DFT results

formula; space group; system; method; remark; static relative permittivity; observed
B1 NaBr; -; (001)-plane biaxial strain: +2.4%; DFT (PBE); -; 8; unstrained NaBr (Fm-3m): static permittivity 6
ThCN; C2/m; +2% biaxial strain in the (100) plane, other dimensions held; DFT (PBEsol); -; 21; -
rhombohedral Ti2SrBaO6; R3m; (0001) in-plane biaxial strain of +2%, no out-of-plane cell relaxation; DFT (PBEsol); doubtful; 80; unstrained Ba0.5Sr0.5TiO3 (alloy, Pm-3m): static permittivity 1908 (at 1 kHz)
α-AlCuCl4; -; +0.5% strain applied along the [001] axis; DFT (PBEsol); -; 5; -
monoclinic AlCdS2Cl; P2/m; -; DFT-LDA; -; 16; -
zinc-blende ZnS; F-43m; +1% biaxial strain in the (111) plane; DFT (PBE); -; 10; unstrained ZnS (sphalerite, F-43m): static permittivity 8.3 (at 10^12 Hz)
tetragonal GeSi5N8; I-4; -; DFT (PBE); -; 10; -
MgZnSSe; Pmm2; +2% uniaxial strain along [001], other dimensions held; DFT (PBE); -; 9; -
trigonal GaYScN3; P3m1; at the lattice parameters of ScInGaN3; DFT (PBEsol); -; 42; -
tetragonal SnSi4C5; I-4m2; (001) in-plane biaxial strain of +1.5%, no out-of-plane cell relaxation; DFT (PBE); doubtful; 11; -
monoclinic CdCaBr4; P2/m; +1.5% strain applied along the [001] axis; PBE+D3(BJ); -; 7; -
sellaite (MgF2); -; (001) in-plane biaxial strain of +2%, no out-of-plane cell relaxation; DFT (PBE); -; 6; unstrained MgF2 (P42/mnm): static permittivity 5 (bulk value)